- Rh3Tl2S2 (space group R-3m): r2SCAN+rVV10 formation energy -0.4 eV per atom
- monoclinic Zn₂TeO₅ (space group C2/c, monoclinic): r2SCAN formation energy -1.4 eV per atom
- monoclinic Sm₂NiCoO₆ (space group P2₁/c, monoclinic): r2SCAN+U formation energy -2.5 eV per atom
- tetragonal Ga₂SiO₅ (space group I4₁/amd, tetragonal): r2SCAN formation energy -2.4 eV per atom
- MoTc (space group Pm-3m): r2SCAN formation energy 0.1 eV per atom
- monoclinic Na₂MgGeTe₄ (space group C2, monoclinic): r2SCAN+rVV10 formation energy -0.7 eV per atom
- orthorhombic lithium nickel vanadate (space group Imma, orthorhombic): r2SCAN+U formation energy -2.1 eV per atom
- orthorhombic Ca₇Ge₃P₂ (space group Cmmm, orthorhombic): r2SCAN formation energy -0.7 eV per atom